compound	space group	case	theory	Fermi contact hyperfine field at Fe [T]
Cl6CuFe	P2/m, monoclinic	element: Fe	r2SCAN, contact part	25.0
BaFeO3	R3m, rhombohedral	element: Fe	r2SCAN, contact part	32.7